the reaction Rh(EtCp)(cod)* → Rh(cyclo[CCH2CH2CHCHCH2CH2CH])(EtCp)* + H* on Rh(211) precovered with 11.2 H per nm², 1.78 nm² cell, cod: 1,5-cyclooctadiene by RPBE//rev-vdW-DF2 (remark: the barrier may be too high, as the path starts above the reactants' lowest state) -> energy of the activated complex relative to the reactant in the gas phase 2.33 eV, change in transition-state energy from the clean surface, with both energies relative to the gas 1.42 eV
HI* → H* + I* on PF3-precovered Ru(0001) (2.9 PF3/nm²), simulation cell of 1.02 nm² in the surface plane by RPBE//rev-vdW-DF2 (remark: any barrier to entering the layer is left out; the saddle is mainly another motion than the bond's breaking) -> energy of the activated complex relative to the reactant in the gas phase -0.12 eV
N2H4* → NH2NH* + H* on Cp-precovered Mo(321) (2.4 Cp/nm²), simulation cell of 1.67 nm² in the surface plane by r2SCAN+rVV10//rev-vdW-DF2 (remark: the same calculation in rev-vdW-DF2 missed its lab check on clean surfaces' barriers; the layer has a lower arrangement that the search missed; any barrier to entering the layer is left out) -> energy of the activated complex relative to the reactant in the gas phase -1.25 eV
decomposition of surface-bound HCHO to surface-bound HCO and H on Ir(111) with 2.9 coadsorbed CH2CHCH2 per nm², simulation cell of 1.03 nm² in the surface plane by optB88-vdW//rev-vdW-DF2 (remark: the same calculation in rev-vdW-DF2 missed its lab check on clean surfaces' barriers; any barrier to entering the layer is left out; the saddle is mainly another motion than the bond's breaking) -> energy of the activated complex relative to the reactant in the gas phase -0.83 eV